According to r²SCAN, NaLaCdF6 [P3] has a first-neighbor distance r(Na–F) of 2.29 Å, a first-neighbor distance r(Cd–F) of 2.30 Å and a first-neighbor distance r(La–F) of 2.40 Å.
According to r²SCAN, NaOCN [R3m] (remark: has imaginary modes) has a minimum phonon frequency (negative if imaginary) of -24 cm-1, a high-frequency edge of the phonon DOS of 2342 cm-1 and a maximum longitudinal phonon frequency at the Gamma point of 2342 cm-1.